Relaxed structures from a DFT study of As on Si's site at the C core of the 90° Shockley partial in SiC (F-43m)

They can include metastable forms and reference structures, such as a clean host or a free molecule. Learned potentials proposed many of the starting structures, and made any amorphous part.

The defect in the dipole's cell (AsC288Si287, charge +1), relaxed in r2SCAN:
576
Lattice="15.0888 -15.1411 0.0158 16.9147 15.1411 -0.0209 0 0 12.3218" pbc="T T T"
Si 17.46 -12.287 0.011
Si 13.841 -9.778 0.009
C 8.444 -7.88 0.016
C 13.825 -7.884 0.007
Si 15.61 -7.256 0.006
C 15.646 -5.365 0.006
C 20.928 -5.384 0.007
Si 22.7 -4.799 0.022
Si 6.601 -4.694 0.011
Si 17.432 -4.738 0.004
C 22.754 -2.903 0.025
C 27.847 -2.92 0.008
C 6.525 -2.805 0.006
C 12.196 -2.825 0.001
C 17.54 -2.847 0.002
Si 2.875 -2.197 0.011
Si 14.033 -2.199 0.003
C 2.615 -0.31 0.032
C 14.295 -0.316 0.005
Si 0.813 0.32 0.004
Si 6.051 0.359 0.017
C 16.279 2.21 -0.001
C 27.273 2.159 0.001
Si 18.077 2.843 -0.005
Si 23.53 2.779 0.036
Si 29.054 2.833 -0.009
Si 12.824 2.896 0.001
C 18.154 4.732 0.001
C 23.549 4.689 0.026
C 12.868 4.762 0.007
Si 25.355 5.338 0
Si 14.629 5.375 0.004
Si 19.947 5.357 0.004
C 9.341 7.238 -0.002
C 14.637 7.253 0.007
C 19.967 7.252 0.002
Si 11.105 7.846 0.021
Si 16.401 7.886 0
Si 21.755 7.89 0.006
C 11.082 9.713 0.049
C 16.363 9.773 -0.003
C 21.731 9.789 -0.004
Si 12.831 10.349 0.006
Si 18.128 10.408 -0.007
C 18.03 12.297 -0.015
Si 14.475 12.904 -0.018
Si 10.914 0.498 0.139
Si 24.526 -2.352 0.166
C 25.103 -0.507 0.59
Si 8.814 0.502 1.167
C 26.6 -0.498 1.307
C 9.411 -2.733 1.449
C 13.054 -12.937 1.545
Si 14.819 -12.296 1.55
C 14.739 -10.408 1.549
C 20.031 -10.37 1.531
Si 16.508 -9.774 1.548
C 11.132 -7.886 1.547
C 16.492 -7.887 1.546
C 21.777 -7.886 1.539
Si 12.933 -7.253 1.548
Si 18.262 -7.256 1.545
C 12.968 -5.353 1.548
C 18.292 -5.372 1.545
C 7.551 -5.298 1.547
Si 20.064 -4.764 1.547
Si 9.369 -4.66 1.508
Si 14.773 -4.731 1.547
C 20.147 -2.873 1.542
C 14.88 -2.838 1.549
Si 11.339 -2.153 1.528
Si 16.694 -2.207 1.541
C 22.135 -0.385 1.491
C 16.938 -0.32 1.528
Si 18.755 0.311 1.5
Si 30.178 0.311 1.51
C 3.261 2.226 1.534
C 13.648 2.218 1.542
C 18.961 2.198 1.529
C 8.449 2.316 1.467
Si 26.306 2.745 1.547
Si 15.424 2.849 1.542
Si 20.789 2.809 1.533
Si 4.983 2.9 1.517
Si 10.2 2.943 1.526
C 15.496 4.735 1.543
C 20.847 4.709 1.543
C 26.245 4.67 1.537
C 10.22 4.792 1.539
Si 6.697 5.397 1.508
Si 11.989 5.377 1.546
Si 17.273 5.368 1.541
C 17.291 7.258 1.541
C 22.667 7.254 1.549
Si 13.749 7.869 1.548
Si 19.07 7.891 1.541
C 13.714 9.747 1.55
C 19.041 9.786 1.536
Si 15.464 10.392 1.537
Si 20.821 10.431 1.535
C 15.371 12.279 1.524
Si 17.111 12.928 1.524
C 16.887 14.819 1.518
Si 11.139 -9.799 1.551
Si 23.547 -7.302 1.551
Si 7.546 -7.228 1.558
C 23.543 -5.45 1.56
Si 25.294 -4.848 1.628
C 3.825 -2.815 1.555
Si 21.919 -2.305 1.556
Si 26.975 -2.339 1.557
Si 5.611 -2.145 1.569
C 5.336 -0.259 1.614
C 11.757 -0.301 1.59
Si 3.481 0.341 1.564
Si 13.5 0.327 1.56
Si 22.65 5.336 1.566
C 11.989 7.241 1.558
C 25.265 -2.995 1.718
C 24.382 2.167 1.651
As 23.926 0.242 1.88
C 9.093 -0.279 2.894
Si 8.602 -2.105 3.022
C 29.278 -0.338 3.01
Si 21.312 0.275 3.037
Si 27.413 0.264 2.966
Si 7.579 2.943 3.015
C 7.58 4.798 3.043
C 15.716 -12.929 3.089
Si 17.466 -12.289 3.093
C 12.052 -10.423 3.088
C 17.396 -10.405 3.087
Si 13.838 -9.783 3.088
Si 19.15 -9.765 3.082
C 8.443 -7.883 3.096
C 13.824 -7.888 3.086
C 19.132 -7.892 3.084
Si 15.609 -7.259 3.086
Si 20.895 -7.282 3.082
Si 10.239 -7.229 3.084
C 15.646 -5.368 3.085
C 20.902 -5.423 3.087
C 10.258 -5.303 3.071
Si 22.667 -4.863 3.095
Si 12.082 -4.705 3.088
Si 17.43 -4.74 3.085
Si 6.653 -4.637 3.094
C 22.673 -3.031 3.092
C 17.534 -2.851 3.082
C 27.849 -2.906 3.105
C 12.166 -2.807 3.097
C 6.647 -2.671 3.092
Si 2.868 -2.199 3.089
Si 14.024 -2.193 3.092
Si 19.319 -2.231 3.081
C 2.623 -0.309 3.087
C 14.297 -0.309 3.113
C 19.541 -0.34 3.061
Si 0.825 0.321 3.07
Si 10.865 0.344 3.092
Si 16.102 0.322 3.087
C 11.015 2.235 3.061
C 16.286 2.21 3.079
C 21.658 2.155 3.098
C 27.247 2.162 3.063
C 5.823 2.349 3.069
Si 18.083 2.841 3.075
Si 29.042 2.821 3.06
Si 12.789 2.852 3.077
C 12.847 4.733 3.085
C 18.159 4.734 3.079
C 23.545 4.69 3.129
Si 25.355 5.335 3.088
Si 9.343 5.394 3.075
Si 14.618 5.36 3.083
Si 19.954 5.36 3.083
C 9.339 7.249 3.084
C 14.629 7.242 3.086
C 19.977 7.264 3.08
Si 11.108 7.841 3.104
Si 16.396 7.88 3.081
Si 21.77 7.908 3.085
C 11.092 9.696 3.132
C 16.36 9.768 3.077
C 21.763 9.829 3.075
Si 12.83 10.352 3.096
Si 18.125 10.405 3.074
C 18.026 12.294 3.065
Si 14.469 12.913 3.057
Si 6.014 0.498 3.216
Si 23.519 2.786 3.203
Si 24.358 -2.389 3.279
C 23.817 -0.559 3.814
Si 8.107 0.508 4.252
C 22.307 -0.515 4.403
C 26.729 -0.383 4.544
C 13.039 -12.941 4.622
Si 14.812 -12.302 4.628
C 14.735 -10.412 4.629
C 20.03 -10.367 4.631
Si 11.153 -9.779 4.629
Si 16.505 -9.777 4.628
C 11.141 -7.874 4.623
C 16.489 -7.89 4.627
C 21.778 -7.884 4.623
Si 18.258 -7.26 4.624
Si 23.547 -7.292 4.64
Si 7.544 -7.23 4.637
Si 12.937 -7.249 4.626
C 12.973 -5.354 4.623
C 18.286 -5.38 4.625
C 23.545 -5.434 4.647
C 7.55 -5.302 4.633
Si 20.057 -4.776 4.626
Si 9.366 -4.663 4.624
Si 14.775 -4.732 4.625
C 20.131 -2.899 4.623
C 3.807 -2.833 4.623
C 14.886 -2.843 4.625
C 9.403 -2.736 4.62
Si 21.897 -2.347 4.615
Si 26.963 -2.278 4.634
Si 16.696 -2.208 4.623
Si 5.576 -2.147 4.629
C 16.938 -0.321 4.623
Si 3.419 0.333 4.647
Si 13.436 0.338 4.649
Si 18.734 0.314 4.609
Si 30.157 0.308 4.57
C 3.254 2.226 4.622
C 13.637 2.219 4.622
C 18.948 2.203 4.618
C 8.439 2.318 4.551
Si 15.421 2.845 4.618
Si 20.768 2.823 4.626
Si 26.344 2.812 4.635
Si 4.979 2.906 4.621
Si 10.194 2.898 4.599
C 15.493 4.733 4.622
C 20.839 4.72 4.627
C 26.279 4.711 4.621
C 10.216 4.764 4.61
Si 6.699 5.395 4.595
Si 11.984 5.366 4.627
Si 17.273 5.364 4.62
C 11.987 7.233 4.64
C 17.289 7.254 4.62
C 22.664 7.26 4.63
Si 13.748 7.863 4.628
Si 19.069 7.886 4.62
C 13.717 9.739 4.629
C 19.037 9.779 4.614
Si 15.464 10.393 4.616
Si 20.815 10.421 4.614
C 15.37 12.284 4.603
Si 17.112 12.929 4.602
C 16.889 14.822 4.583
Si 25.303 -4.839 4.689
C 25.28 -2.983 4.749
Si 11.296 -2.155 4.652
C 5.163 -0.285 4.683
C 11.576 -0.271 4.696
C 24.556 2.138 4.734
Si 22.644 5.348 4.652
Si 25.003 0.267 4.982
C 7.826 -0.286 5.962
Si 8.32 -2.139 6.094
C 19.634 -0.341 6.104
C 29.361 -0.342 6.124
Si 21.503 0.262 6.059
Si 27.573 0.261 6.082
C 21.688 2.157 6.138
C 5.874 2.253 6.145
Si 7.588 2.93 6.103
C 7.579 4.787 6.129
Si 9.345 5.382 6.149
C 18.03 12.297 6.146
Si 14.473 12.904 6.144
C 15.709 -12.929 6.17
Si 17.46 -12.288 6.173
C 12.054 -10.416 6.17
C 17.395 -10.4 6.169
Si 13.839 -9.779 6.17
Si 19.149 -9.747 6.164
C 8.443 -7.882 6.177
C 13.824 -7.885 6.168
C 19.137 -7.873 6.165
Si 15.609 -7.257 6.168
Si 20.906 -7.261 6.163
Si 10.243 -7.24 6.165
C 15.645 -5.366 6.167
C 20.927 -5.385 6.168
C 10.273 -5.329 6.151
Si 22.699 -4.795 6.186
Si 6.601 -4.694 6.172
Si 12.091 -4.716 6.163
Si 17.431 -4.738 6.166
C 22.752 -2.904 6.186
C 27.846 -2.919 6.169
C 6.525 -2.805 6.167
C 12.196 -2.825 6.162
C 17.538 -2.848 6.163
Si 2.875 -2.197 6.172
Si 14.033 -2.199 6.165
Si 19.333 -2.226 6.157
C 2.615 -0.31 6.193
C 14.294 -0.316 6.166
Si 0.812 0.32 6.165
Si 16.09 0.321 6.154
Si 6.051 0.359 6.178
C 16.278 2.209 6.16
C 27.266 2.155 6.163
C 11.072 2.344 6.155
Si 18.076 2.843 6.157
Si 23.54 2.759 6.227
Si 29.047 2.83 6.153
Si 12.824 2.896 6.162
C 18.153 4.732 6.162
C 23.549 4.682 6.188
C 12.868 4.762 6.168
Si 25.353 5.334 6.166
Si 14.629 5.375 6.165
Si 19.947 5.357 6.167
C 9.341 7.238 6.16
C 14.637 7.253 6.168
C 19.966 7.253 6.163
Si 11.105 7.845 6.183
Si 16.4 7.886 6.161
Si 21.755 7.89 6.168
C 11.083 9.71 6.212
C 16.363 9.773 6.157
C 21.731 9.789 6.157
Si 12.829 10.35 6.168
Si 18.128 10.408 6.154
Si 24.523 -2.331 6.338
Si 10.914 0.498 6.3
C 25.061 -0.502 6.775
Si 8.814 0.502 7.328
C 26.593 -0.496 7.477
C 9.411 -2.734 7.61
C 8.449 2.316 7.628
C 13.052 -12.937 7.706
Si 14.817 -12.297 7.711
C 14.739 -10.408 7.709
C 20.031 -10.37 7.692
Si 11.134 -9.802 7.712
Si 16.508 -9.774 7.709
C 11.131 -7.887 7.708
C 16.492 -7.887 7.707
C 21.777 -7.885 7.7
Si 12.932 -7.254 7.709
Si 18.262 -7.255 7.706
Si 23.547 -7.299 7.713
Si 7.545 -7.229 7.719
C 12.967 -5.354 7.709
C 18.293 -5.372 7.706
C 23.543 -5.449 7.722
C 7.551 -5.298 7.708
Si 20.066 -4.759 7.708
Si 9.368 -4.661 7.669
Si 14.772 -4.732 7.708
C 20.15 -2.872 7.702
C 3.825 -2.814 7.716
C 14.88 -2.838 7.71
Si 21.922 -2.278 7.716
Si 26.969 -2.333 7.717
Si 11.339 -2.153 7.689
Si 16.695 -2.207 7.702
Si 5.611 -2.145 7.729
C 22.173 -0.385 7.651
C 16.937 -0.32 7.689
Si 3.481 0.341 7.725
Si 13.5 0.326 7.721
Si 18.757 0.31 7.662
Si 30.176 0.31 7.671
C 3.261 2.226 7.694
C 13.648 2.218 7.703
C 18.96 2.198 7.69
Si 26.272 2.73 7.711
Si 15.424 2.848 7.703
Si 20.79 2.807 7.695
Si 4.983 2.901 7.678
Si 10.2 2.943 7.687
C 15.496 4.735 7.704
C 20.846 4.709 7.703
C 26.244 4.666 7.699
C 10.22 4.792 7.701
Si 22.652 5.332 7.727
Si 6.697 5.397 7.67
Si 11.989 5.377 7.707
Si 17.273 5.368 7.702
C 11.99 7.24 7.719
C 17.291 7.258 7.702
C 22.667 7.252 7.709
Si 13.748 7.869 7.709
Si 19.07 7.891 7.701
C 13.715 9.747 7.711
C 19.041 9.786 7.697
Si 15.464 10.392 7.698
Si 20.821 10.431 7.696
C 15.371 12.279 7.685
Si 17.111 12.928 7.684
C 16.886 14.819 7.679
Si 25.293 -4.844 7.789
C 5.336 -0.259 7.775
C 11.758 -0.301 7.752
C 24.383 2.107 7.814
C 25.265 -2.997 7.88
Si 23.918 0.234 8.03
C 9.093 -0.279 9.055
Si 27.407 0.265 9.122
C 15.715 -12.928 9.249
C 12.052 -10.423 9.249
C 17.396 -10.405 9.248
Si 13.837 -9.783 9.248
Si 19.151 -9.764 9.243
C 13.825 -7.888 9.247
C 19.133 -7.891 9.245
Si 15.609 -7.258 9.247
Si 20.896 -7.279 9.242
Si 10.238 -7.229 9.244
C 15.647 -5.368 9.246
C 20.904 -5.419 9.247
C 10.258 -5.303 9.232
Si 12.082 -4.705 9.248
Si 17.431 -4.739 9.245
C 17.536 -2.85 9.243
Si 2.868 -2.199 9.25
Si 19.323 -2.227 9.239
Si 8.602 -2.105 9.183
C 2.623 -0.309 9.248
C 19.547 -0.338 9.219
C 29.278 -0.338 9.172
Si 0.825 0.321 9.231
Si 16.103 0.322 9.248
Si 21.337 0.269 9.177
C 11.016 2.235 9.222
C 16.286 2.21 9.24
C 27.244 2.163 9.224
C 5.823 2.349 9.23
Si 18.084 2.841 9.235
Si 29.037 2.82 9.22
Si 7.579 2.944 9.176
Si 12.789 2.852 9.238
C 12.847 4.733 9.246
C 18.159 4.734 9.24
C 7.58 4.799 9.204
Si 25.353 5.332 9.245
Si 9.343 5.395 9.236
Si 14.618 5.36 9.244
Si 19.954 5.36 9.242
C 9.339 7.25 9.245
C 14.629 7.242 9.247
C 19.977 7.264 9.241
Si 16.396 7.881 9.242
Si 21.771 7.907 9.245
C 16.36 9.768 9.238
C 21.763 9.829 9.236
Si 18.125 10.405 9.235
C 18.026 12.294 9.225
Si 14.468 12.914 9.217
Si 17.466 -12.289 9.253
C 8.443 -7.883 9.256
Si 22.669 -4.851 9.254
Si 6.653 -4.637 9.254
C 22.677 -3.022 9.252
C 27.85 -2.905 9.264
C 12.166 -2.807 9.258
C 6.647 -2.67 9.253
Si 14.024 -2.193 9.253
C 14.298 -0.31 9.274
Si 10.865 0.344 9.253
C 21.658 2.156 9.256
Si 23.529 2.764 9.337
C 23.546 4.683 9.288
Si 11.108 7.842 9.265
C 11.092 9.697 9.292
Si 12.829 10.353 9.256
Si 24.357 -2.352 9.428
Si 6.014 0.498 9.377
C 23.842 -0.516 9.893
Si 8.107 0.508 10.412
C 22.305 -0.504 10.566
C 26.733 -0.381 10.71
Si 30.159 0.308 10.729
C 8.439 2.318 10.711
C 16.89 14.822 10.744
C 13.04 -12.94 10.781
Si 14.813 -12.301 10.788
C 14.736 -10.411 10.789
C 20.03 -10.366 10.792
Si 11.154 -9.778 10.789
Si 16.506 -9.777 10.788
C 11.141 -7.873 10.784
C 16.489 -7.89 10.788
C 21.779 -7.883 10.783
Si 18.259 -7.259 10.784
Si 23.547 -7.29 10.799
Si 7.545 -7.229 10.797
Si 12.938 -7.248 10.786
C 12.973 -5.353 10.784
C 18.288 -5.378 10.786
C 23.546 -5.431 10.807
C 7.55 -5.301 10.794
Si 20.06 -4.772 10.784
Si 25.303 -4.835 10.845
Si 9.366 -4.663 10.784
Si 14.776 -4.732 10.786
C 20.136 -2.896 10.783
C 3.807 -2.833 10.784
C 14.887 -2.842 10.786
C 9.404 -2.736 10.781
Si 21.903 -2.333 10.771
Si 26.966 -2.278 10.792
Si 11.296 -2.155 10.813
Si 16.697 -2.207 10.783
Si 5.576 -2.146 10.79
C 5.163 -0.285 10.843
C 16.941 -0.321 10.784
Si 3.419 0.333 10.807
Si 13.436 0.338 10.81
Si 18.739 0.314 10.763
C 3.254 2.226 10.783
C 13.637 2.219 10.783
C 18.949 2.203 10.779
Si 15.422 2.845 10.779
Si 20.77 2.824 10.777
Si 26.346 2.815 10.793
Si 4.979 2.906 10.782
Si 10.194 2.898 10.76
C 15.493 4.733 10.783
C 20.839 4.721 10.788
C 26.281 4.714 10.781
C 10.216 4.764 10.771
Si 22.644 5.348 10.804
Si 6.699 5.396 10.755
Si 11.984 5.367 10.788
Si 17.273 5.364 10.781
C 11.987 7.233 10.801
C 17.29 7.254 10.781
C 22.664 7.261 10.79
Si 13.748 7.863 10.789
Si 19.069 7.886 10.781
C 13.717 9.739 10.789
C 19.037 9.779 10.775
Si 15.464 10.393 10.777
Si 20.815 10.421 10.775
C 15.37 12.284 10.763
Si 17.112 12.93 10.763
C 25.281 -2.976 10.901
C 11.577 -0.271 10.857
C 24.559 2.147 10.898
Si 24.995 0.274 11.085
C 7.826 -0.286 12.123
Si 21.5 0.267 12.188
Si 27.582 0.266 12.236
C 15.71 -12.929 12.331
C 12.056 -10.414 12.331
C 17.395 -10.4 12.33
Si 19.149 -9.747 12.324
C 19.138 -7.872 12.326
Si 20.907 -7.261 12.324
Si 10.243 -7.238 12.325
C 10.273 -5.328 12.312
Si 12.092 -4.716 12.324
Si 19.334 -2.226 12.313
Si 8.32 -2.139 12.255
C 19.637 -0.34 12.267
C 29.364 -0.341 12.285
Si 16.092 0.322 12.314
C 21.691 2.159 12.297
C 5.874 2.254 12.306
C 11.072 2.344 12.315
Si 7.588 2.93 12.264
C 7.579 4.787 12.29
Si 9.345 5.382 12.31
